Calculated properties

crystal; symmetry; method; remark; result; expt.
film of cubic Si(111) on SiO2(101) (P41212); -; r²SCAN+rVV10; -; "shortest distance across the interface 1.65 angstrom; dipole-induced potential shift at the interface -2.19 eV"; -
PbTiO3/NaSb0.5Ta0.5O3, (001) orientation, at the in-plane lattice constant of CaTiO3; -; a dielectric-dependent hybrid+SOC; this method failed a lab check: barrier for electrons; conduction-band edge of NaSb0.5Ta0.5O3 above that of PbTiO3 1.22 eV; -
R-3m CaCN2(01-12) on R-3m Ca2AsI(10-14); -; r²SCAN+rVV10; -; "work per unit area to separate the interface into two free surfaces 0.495 J/m^2; shortest distance across the interface 2.44 angstrom; dipole-induced potential shift at the interface -0.628 eV"; -
bcc Cr(110) on a cubic ZnSe(110) substrate; -; r²SCAN+rVV10 with HSE06 band edges; this method failed a lab check: a barrier's change between two metals on one substrate; "n-SBH -0.0162 eV; p-SBH 2.36 eV"; Cr on ZnSe: Schottky barrier for electrons 1.26 eV (Cr/Au contact, vapour-phase-grown ZnSe)
F-43m CdSe(110) on F-43m ZnS(110); -; r²SCAN+rVV10; -; "work per unit area to separate the interface into two free surfaces 0.261 J/m^2; shortest distance across the interface 2.51 angstrom; dipole-induced potential shift at the interface -0.0720 eV"; -
film of cubic FeCo(110) on orthorhombic CaZrO3(001); -; r²SCAN+rVV10; -; "shortest distance across the interface 2.03 angstrom; dipole-induced potential shift at the interface 2.20 eV"; -
F-43m AlP(111)B on P63mc ZnS(0001)A, fit 2; -; r²SCAN+rVV10 with HSE06 band edges; -; "valence-band edge of AlP above that of ZnS 0.234 eV; conduction-band edge of AlP above that of ZnS -0.942 eV"; -
Fm-3m Al(111) on P-6m2 GaSe(0001); -; r²SCAN+rVV10; this method failed a lab check: work of separation; work per unit area to separate the interface into two free surfaces 0.310 J/m^2; -
cubic BaF2(110) on trigonal BaZnO2(10-10); -; r²SCAN+rVV10 with HSE06 band edges; -; "valence-band edge of BaF2 above that of BaZnO2 -3.03 eV; conduction-band edge of BaF2 above that of BaZnO2 1.82 eV"; -
film of fcc Pt(111) on tetragonal TiSb2(112); -; r²SCAN+rVV10; -; "work per unit area to separate the interface into two free surfaces 3.14 J/m^2; shortest distance across the interface 2.61 angstrom; work function of Pt minus that of TiSb2 1.35 eV"; -
LuB3; Pmma; DFT (r2SCAN); -; "density ρ 8.60 g cm⁻³; signed distance to the hull of all other phases (positive above) 71 meV/atom; cohesive energy of the solid 6.32 eV per atom; Fermi-level density of states 0.16 per eV per atom"; -
tetragonal HfO2(001) on rhombohedral Ga2O3(0001); -; r²SCAN+rVV10 with HSE06 band edges; -; "valence-band edge of HfO2 above that of Ga2O3 -0.929 eV; conduction-band edge of HfO2 above that of Ga2O3 0.741 eV"; "the interface of HfO2 with Ga2O3: valence band offset 0.5 eV (HfO2's edge is the higher, single crystal, HfO2 by ALD, XPS Kraut method); the interface of HfO2 with Ga2O3 (β): conduction band offset 1.3 eV (HfO2's edge is the higher, 298 K, 40 nm HfO2 film on Ga2O3, assuming HfO2 tunnelling mass 0.11, Fowler-Nordheim tunnelling)"
hexagonal C(0001) on an antiperovskite K3OI(100) substrate; -; r²SCAN+rVV10 with HSE06 band edges; this method failed a lab check: a barrier's change between two metals on one substrate; "n-SBH 1.65 eV; p-SBH 0.703 eV"; -
film of hexagonal MoS2(0001) on hexagonal BN(0001); -; r²SCAN+rVV10; -; "work per unit area to separate the interface into two free surfaces 0.341 J/m^2; shortest distance across the interface 3.38 angstrom; dipole-induced potential shift at the interface 0.241 eV"; -
film of rutile IrO2(110) on cubic NaCl(100); -; r²SCAN+rVV10; this method failed a lab check: work of separation; work per unit area to separate the interface into two free surfaces 0.884 J/m^2; -
Fm-3m SrCl2(110) on R-3m BaSiF6(10-10); -; r²SCAN+rVV10 with HSE06 band edges; -; "valence-band edge of SrCl2 above that of BaSiF6 3.97 eV; conduction-band edge of SrCl2 above that of BaSiF6 0.299 eV"; -
TiN on an a-HfSiO4 substrate; -; r²SCAN with HSE06 band edges; "a learned potential made the glass; doubtful"; p-SBH 4.92 eV; -
film of cubic Li2S(110) on tetragonal Pb2ZrTiO6(110) [perovskite (100)]; -; r²SCAN+rVV10; -; "work per unit area to separate the interface into two free surfaces 0.907 J/m^2; shortest distance across the interface 1.95 angstrom; dipole-induced potential shift at the interface 0.699 eV"; -
amorphous Nb2O5 on GaN; -; dielectric-dependent PBE0; a learned potential made the glass; calculated band-gap energy of the gate insulator 5.27 eV; -
CsY3ThNi3C9; Pmn21; DFT (r2SCAN); -; "density ρ 5.89 g cm⁻³; signed distance to the hull of all other phases (positive above) 84 meV/atom; cohesive energy of the solid 6.27 eV per atom; Fermi-level density of states 0.35 per eV per atom"; -
film of cubic HfN(100) on hexagonal MgTe(10-10); -; r²SCAN+rVV10; -; "shortest distance across the interface 2.18 angstrom; dipole-induced potential shift at the interface -1.79 eV"; -
monoclinic HfZrO4(001) [ferroelectric hafnia (100)] on orthorhombic GeS(001); -; r²SCAN+rVV10 with HSE06 band edges; -; "valence-band edge of HfZrO4 above that of GeS -3.11 eV; conduction-band edge of HfZrO4 above that of GeS 0.918 eV"; -
film of cubic RbF(100) on orthorhombic BaTiO3(100); -; r²SCAN+rVV10; -; "work per unit area to separate the interface into two free surfaces 1.75 J/m^2; shortest distance across the interface 2.06 angstrom; dipole-induced potential shift at the interface -2.69 eV"; -
rock-salt MgO(100) on zircon-type HfSiO4(110); -; r²SCAN+rVV10 with HSE06 band edges; -; "valence-band edge of MgO above that of HfSiO4 1.79 eV; conduction-band edge of MgO above that of HfSiO4 1.19 eV"; -
orthorhombic PbO(100) on foordite SnNb2O6(100); -; r²SCAN+rVV10 with HSE06 band edges; -; "valence-band edge of PbO above that of SnNb2O6 -0.126 eV; conduction-band edge of PbO above that of SnNb2O6 0.293 eV"; -
Cu on ZnS(110); -; r²SCAN with HSE06 band edges; "this method failed a lab check: a barrier's change between two contacts on one III–V crystal; this method failed a lab check: a barrier's change between two nitrides or other such compounds on Si or Ge"; "n-SBH 1.53 eV; p-SBH 1.83 eV"; "Cu on ZnS: Schottky barrier for electrons 1.75 eV (300 K, n-type; average where reported values spread)"
film of rhombohedral SrCN2(01-12) on cubic GaP(110); -; r²SCAN+rVV10; -; "work per unit area to separate the interface into two free surfaces 1.12 J/m^2; shortest distance across the interface 2.15 angstrom; dipole-induced potential shift at the interface -2.74 eV"; -
monolayer MoS2 on NiTe2; -; r²SCAN+rVV10 with HSE06 band edges; this method failed a lab check: a barrier's change between two contacts, against spectra; "n-SBH 0.541 eV; p-SBH 1.54 eV"; -
RbMg13; Fm-3c; DFT (r2SCAN); -; net magnetic moment μ 0.00 μ_B/atom; -
Pm-3m PdCu3(110) on Fm-3m Na2Te(110), fit 2; -; r²SCAN+rVV10; -; "shortest distance across the interface 2.61 angstrom; dipole-induced potential shift at the interface 0.970 eV"; -
cubic TaN(100) on a tetragonal Sr3Ti2O7(001) substrate; -; r²SCAN+rVV10 with HSE06 band edges; this method failed a lab check: a barrier's change between two metals on one substrate; "n-SBH 0.0355 eV; p-SBH 3.42 eV"; -
Ge(001)–Zr interface; -; r²SCAN with HSE06 band edges; -; "n-SBH 0.287 eV; p-SBH 0.366 eV"; -